| Compound | Case | Method | Closest W-Ru approach [angstrom] | QTAIM (Bader) atomic charge of the W solute [e] | Change in grain boundary normal expansion with respect to the clean boundary [angstrom] |
|---|---|---|---|---|---|
| W at the (21-31) twin boundary in hcp Ru | substituting for Ru, 3.21 solute atoms per nm² | DFT-r2SCAN | 2.48 | 0.92 | 0.05 |